DFT results

Q: What does GGA-PBEsol give for the C40 TaSi2(0001) / 4 atomic planes of hcp Ru(0001) / C40 TaSi2(0001) junction (bottom-up, matched 1:3:1 in-plane cells, ≤ 1.3% lattice strain, aligned close-packed directions) (remark: the same calculation in r2SCAN missed its lab check; an idealized interface; a lower structure may exist)?
A: The adhesion energy Wad between the Ru film and the top TaSi2 is 5.44 J/m2.